Calculated properties

We ran HSE06 on a near-interface Si dangling bond with three Si back-bonds at SiO₂/Si(001) (0.7 Å into the Si from interface 2, total charge +1, reaction: Si-H → bare Si + H in a nearby bond) (remark: one path at one site in one model; this method missed its lab check) and found that its E_‡ relative to the neutral passivated site and a separate hole at the Si VBM is 2.18 eV.